crystal	space group	system	theory	remark	result
Ni2B	I4/mcm	single-crystalline, specularity parameter p = 0, average over crystal orientations	PBEsol + a Boltzmann size-effect model	not checked against measurements; its bulk resistivity comes from a calculation that missed its lab check	295 K resistivity of a square nanowire, 5 nm × 5 nm cross-section 25.4 μΩ·cm; 295 K resistivity of a square nanowire, 10 nm × 10 nm cross-section 16.8 μΩ·cm; 295 K resistivity of a square nanowire, 20 nm × 20 nm cross-section 12.4 μΩ·cm; 295 K resistivity of a square nanowire, 50 nm × 50 nm cross-section 9.81 μΩ·cm
H-covered 4H-SiC(0001)	-	band of the Si-H stretch of SiH bonded to three C (one mode per cell) at the reacting site before the step SiH3(g) + H* → SiH4(g) (at a surface Si atom), lateral cell size 1.0 nm²	r2SCAN+rVV10	not checked against measurements	per-cell infrared absorption intensity for light polarized normal to the surface 17 km/mol
GaN (000-1) surface, 2×2, Ga adatoms, otherwise adsorbate-free	-	reaction SiH4(g) → SiH3* + H* (dissociative adsorption; SiH3 goes to the Ga adatom and H to the N rest atom) at an adatom and the nearest rest atom (bare Ga and bare N), 1.05 nm² slab cell	RPBE//r2SCAN+rVV10	not checked against measurements	E_ads of the unreacted molecule (negative = bound) 0.05 eV; energy of the product relative to the separated reactants -2.61 eV
oxygen vacancy near the a-SiO2/β-Ga2O3(-201) interface	-	1.4 Å from interface 1 in a-SiO2, coordinated by 2 Si	r2SCAN	one site in one model; not converged with the cell's size; the same calculation in HSE06 missed its lab check	effective Hubbard correlation energy U of the defect at charge +1 -1.24 eV
sinoite (Si2N2O)	-	point defect La_i, in the most stable geometry along its diffusion pathway	r2SCAN	not checked against measurements	min eig(P_ij), elastic dipole tensor, q = +3, E_F − E_VBM = 0 (positive for expansion) -0.7 eV; median eigenvalue of P_ij for q = +3 and E_F = E_v (positive = lattice expansion) 2.4 eV; maximum principal elastic dipole, charge +3, E_F − E_VBM = 0 (positive for expansion) 12.1 eV
D022 Ni3V	-	r2SCAN-optimized geometry	LAK + Boltzmann transport with a constant mean free path	the same calculation in r2SCAN missed its lab check	effective carrier density derived from the magnitude of the averaged Hall coefficient at 295 K 7.24 ×10²² cm⁻³; carrier Hall mobility normalised to a mean free path of 1 nm at 295 K 0.696 cm² V⁻¹ s⁻¹
adsorbate-free Si(100) with dimers buckled in a p(2×2) pattern relative to a-Al2O3 (OH coverage 7.2 nm⁻²)	-	initial uptake of BCl3 with no inhibitor, at 10 Pa precursor	transition-state theory on optB88-vdW//r2SCAN+rVV10 (no better than guessing on published processes)	r2SCAN+rVV10 missed its lab check on sticking probabilities; first steps on ideal surfaces, not a film's selectivity; one patch of a glass that a learned potential made; the slab has a lower form; this approach missed its lab check on selectivity; uptake on bare Si may be too high	log10 R_uptake(bare Si) − log10 R_uptake(Al2O3) at 400 °C -0.2
*CH3CHCHC → *CH2CHCHC + *H on the Al/Rh-terminated RhAl(110) facet	-	-	harmonic transition-state theory on rev-vdW-DF2	this method missed its lab check on barriers; the barrier may be far too high, as the path may not begin at the reactant's lowest pose	log10(k_1/s⁻¹), forward step, T = 200 °C 5.8; log10(k_1/s⁻¹), forward step, T = 300 °C 7.0; log10(k_1/s⁻¹), forward step, T = 400 °C 8.0; 300 °C reverse rate constant per site at unit coverages, log10(k/s⁻¹) 6.5
beta-Ga2O3	C2/m	vacancy of O, on the O site with 3 Ga neighbours at a mean 1.91 Å, net spin 1 μB at charge +1 and 0 μB at charge 0, in a metastable form at charge 0	DD-r2SCAN	one charge is never the lowest (negative U)	(0/+1) defect level above the top of the valence band 3.64 eV; (0/+1) defect level below the bottom of the conduction band 1.90 eV
amorphous 3:1:1 indium-gallium-zinc oxide	-	98 O atoms, pristine, quenched model 1	r2SCAN	not checked against measurements; a learned potential made the glass	average initial-state O 1s binding energy shift of the 3 atoms bonded to 1 In and 3 Zn, relative to the average over all O atoms 0.01 eV
HCl/hydroxylated In2O3(111) (bixbyite, 4.5 HCl per nm² adsorbed on a surface with 3.4 bridging OH per nm²)	-	lateral cell area of 1.78 nm²	HSE06//r2SCAN+rVV10	a rebuilt layer, which a real surface needn't reach	E_VBM − E_vac for the upper half of the slab -8.12 eV; conduction band minimum of the slab's upper half relative to vacuum -4.39 eV
gaseous Au(N2)⁻	-	singlet, anion of: (dinitrogen)gold	ωB97X-D3(BJ)	-	harmonic vibrational frequency of mode 1 of 3 (ascending order) 31 cm-1; harmonic vibrational frequency of mode 2 of 3 (ascending order) 72 cm-1; harmonic vibrational frequency of mode 3 of 3 (ascending order) 2496 cm-1
diamond cubic Si	Fd-3m	(F_i + O_i) complex, charge +1, C1 but nearly Cs symmetry, local vibrational mode: the 3rd highest of 3, mainly a stretch of Si-F	HSE06 at r2SCAN's lattice	-	harmonic mode frequency ω (64-site supercell, Brillouin zone sampled at one point) 605 cm-1
free pair of neutral barium and osmium atoms	-	lowest state identified, atoms colliding head-on, vs. initial relative kinetic energy	scalar-relativistic PBE0	not checked against measurements	r_min(E = 300 eV) 1.017 angstrom; r_min(E = 1000 eV) 0.766 angstrom; r_min(E = 3000 eV) 0.565 angstrom
N on O's site in amorphous In-Ga-Zn oxide (In:Ga:Zn = 3:2:1)	-	at an O site originally bonded to Ga at 1.85 Å, Ga at 1.88 Å, In at 2.20 Å, Fermi level at the conduction band minimum, against ½N2 and ½O2	DD-PBE0	a learned potential made the glass; not checked against measurements, and a related check on crystals missed; one site in one model	E_f (q = +1) 5.77 eV; E_f (q = -1) 3.80 eV
adsorbed HCHO on bare Co(0001)	-	non-dissociative adsorption, θ = 1.19 nm⁻²	rev-vdW-DF2	the same calculation in r2SCAN+rVV10 missed its lab check	E_ads (negative for stable adsorption) -1.08 eV
OH-terminated amorphous SiO2 (4.1 OH nm⁻²)	-	trimethoxy(phenyl)silane adsorbed, lateral cell area: 1.45 nm²	r2SCAN+rVV10	one patch of a glass that a learned potential made; the slab has a lower form	nearest-neighbor distance from the molecule's O to surface H 1.67 angstrom; net charge of the adsorbed molecule by Bader charge analysis 0.09 e
ordered Hf0.5Zr0.5O2	Pc	point defect Ge_Hf, polar orthorhombic phase, Hf and Zr in alternate (001) planes, charge -1, spin 1/2, about C1 symmetry, nucleus: Zr with 7 O at 2.06 to 2.29 Å, 3.45 Å from the atom with the most spin	DD-PBE0 on HSE06 geometries	this charge is never the stable one; the isotropic part is numerically unsure by about 3 MHz; the isotropic part lacks core polarization	isotropic ⁹¹Zr HFCC -4.16 MHz
InGaZnO4 (amorphous)	-	O atom (of a hydroxyl; neighbours Ga at 1.89 Å (which has 4 O), Zn at 2.01 Å (5 O); H at 0.971 Å; 0.97 Å from the defect) at interstitial H (charge +1; as a hydroxyl; nearest metals Zn at 2.2 Å, Ga at 2.4 Å, In at 2.7 Å, Ga at 2.8 Å and In at 2.9 Å)	HSE06 on r2SCAN geometries	such values missed their lab check; a learned potential made the glass	nuclear quadrupole coupling constant C_Q of ¹⁷O -6.43 MHz; asymmetry η_Q of the quadrupole coupling tensor 0.52
CH3NH2* → CH3NH* + H* on Ir(111)	-	-	r2SCAN+rVV10//rev-vdW-DF2	not checked against measurements	surface reaction energy ΔE, each adsorbate in its own cell 0.25 eV
one Re adatom on unsupported graphene with a four-atom hole (a C and its three first neighbours) whose 6 dangling bonds are each passivated by one H	-	-	r2SCAN+rVV10	not checked against measurements; a trap on the path costs more to leave; assumes that the spin changes freely; leaving the opening costs more	out-of-plane migration barrier through the layer from the landing site 0.44 eV
thermal (plasma-free) ALD of Rh on Rh(111), RhF6 + CH3CH2OH chemistry	-	doses: 10 Pa for 2 s then 100 Pa for 10 s, with 5 s purges	a mean-field microkinetic model on optB88-vdW//rev-vdW-DF2 (worse than guessing on published processes)	this model missed its lab check; saturation is unsure, as dense layers rebuild the surface; no growth of Rh, with solid C favoured; that may be false, as this functional puts deposition too far uphill	net Rh GPC at 400 °C 0.00 atoms/nm²
C-type Y2O3	-	(v_Y + H_i) complex, charge -2, on the Y site with 6 O at 2.25 to 2.33 Å, atom: O with 3 Y at 2.13 to 2.22 Å, 2.6 Å from the defect	HSE06 ΔSCF on r2SCAN geometries	such values missed their lab check	O 1s core-level shift relative to the perfect crystal -1.33 eV
amorphous 2:1:1 indium-gallium-zinc oxide	-	O atom (bonded to 3 In and 1 Zn at 1.97 to 2.37 Å), pristine, quenched model 3	HSE06 on r2SCAN geometries	such values missed their lab check; a learned potential made the glass	nuclear quadrupole coupling constant C_Q of ¹⁷O 2.60 MHz
Al(CH3)Cl* → AlCl* + CH3* on Al-terminated Al3Ti(110)	-	-	harmonic transition-state theory on r2SCAN+rVV10//rev-vdW-DF2	the same calculation in rev-vdW-DF2 missed its lab check on barriers	log10(k_1/s⁻¹), forward step, T = 200 °C 7.6; log10(k_1/s⁻¹), forward step, T = 300 °C 8.4; log10(k_1/s⁻¹), forward step, T = 400 °C 9.0; 300 °C reverse rate constant per site at unit coverages, log10(k/s⁻¹) 12.6
hydroxylated (111) surface of MgO with 13.1 bridging OH nm⁻²	-	reaction O-H* + SiMe3(NMe2) → O-SiMe3* + HNMe2 (first ligand exchange), 0.91 nm² slab cell	r2SCAN+rVV10	not checked against measurements; other bonds change too	reaction energy from separated reactants to separated products -0.84 eV; reaction energy from separated reactants to adsorbed products, before desorption -1.36 eV; energy required to desorb the gaseous product 0.53 eV
an isolated pair of neutral Br and Bi atoms	-	lowest electronic state found, spin-unrestricted	scalar-relativistic r2SCAN	-	N_α − N_β at R = 0.35 Å 2; N_α − N_β at R = 0.4 Å 4; N_α − N_β at R = 0.45 Å 4; N_α − N_β at R = 0.5 Å 4; N_α − N_β at R = 0.6 Å 4; N_α − N_β at R = 0.7 Å 2
reaction Ni(CH2CHCH2)Cp(g) + 2 SiH4(g) → NiSi2(s) + CpH(g) + CH3CHCH2(g) + 3 H2(g)	-	-	rev-vdW-DF2	this method missed its lab check, putting depositions too far uphill	reaction energy (electronic) -2.41 eV; reaction free energy at 200 °C with each gas at 1 bar -3.49 eV; reaction free energy at 300 °C with each gas at 1 bar -3.72 eV; reaction free energy at 400 °C with each gas at 1 bar -3.96 eV
Mo(CO)2 adsorbed on Mo(110) precovered with 11.4 O per nm²	-	1.75 nm² cell	optB88-vdW//rev-vdW-DF2	the same calculation in rev-vdW-DF2 missed its lab check on clean surfaces; the layer has a lower arrangement that the search missed	formation energy relative to Mo(s), CH4(g), H2O(g) and H2(g) 3.67 eV
monolayer Ga2S3 in the α-In2Se3 structure	-	relaxed from a polar start, fourfold metal below and sixfold above	PBEsol	not checked against measurements	unit cell length a 3.587 angstrom; thickness between the outermost atomic planes 5.91 angstrom; height of the middle anion above the metals' mean 0.335 Å; 2D electric polarization along the upward surface normal -13.09 pC/m; electrostatic potential offset of the upper vacuum from the lower vacuum -1.478 V
polar orthorhombic HfO2 (space group 29) with cation-site Mg at 3.12% and compensating O vacancies on 1.56% of the O sublattice	-	ε = 0% (biaxial), (001) film, Hf31MgO63 SQS supercell, uniform P reversal, spacer and polar layers trading places	PBEsol	not checked against measurements	ferroelectric switching barrier 50.4 meV per formula unit; end-point energy difference of the switching path (final minus initial) at fixed dopant arrangement 18.2 meV per formula unit; P_sp (half the switching charge along c) 51.4 μC cm⁻²
gas-phase reaction AsH2Cl → AsH + HCl	-	-	transition-state theory on CCSD(T)//PBE0-D3(BJ)	not checked against measurements; the products need a change of spin	log10(k∞/s⁻¹) at 200 °C -11.8; log10(k∞/s⁻¹) at 300 °C -7.3; log10(k∞/s⁻¹) at 400 °C -4.1